We ran r2SCANh on zinc-blende ZnS (space group F-43m) and found that its calculated E_gap is 3.37 eV. Experimentally, it has a band gap of 3.6 eV (sphalerite, at Γ).